Simulation summary

formula  space group  system  theory  remark  result
MoC  P$\bar{6}$m2  solute Ir atoms, Δμ$_i$ ≤ 0 and vacancy E$_f$ ≥ 0 as the only bounds on the rich limits, no limits from other compounds  PBEsol on r2SCAN geometries  the same calculation in r2SCAN missed its lab check  equilibrium activation energy Q for diffusion via Mo vacancies in the Mo-rich limit, measured from its lowest-energy site 9.43 eV; Q (V_Mo mechanism, equilibrium, C-rich, from the most stable site) 8.98 eV
MoP  P$\bar{6}$m2  solute Pd atoms, Δμ$_i$ ≤ 0 and vacancy E$_f$ ≥ 0 as the only bounds on the rich limits, no limits from other compounds  RPBE on r2SCAN geometries  the same calculation in r2SCAN missed its lab check; this route is in doubt  equilibrium activation energy Q for diffusion via Mo vacancies in the Mo-rich limit, measured from its lowest-energy site 5.60 eV; Q (V_Mo mechanism, equilibrium, P-rich, from the most stable site) 4.35 eV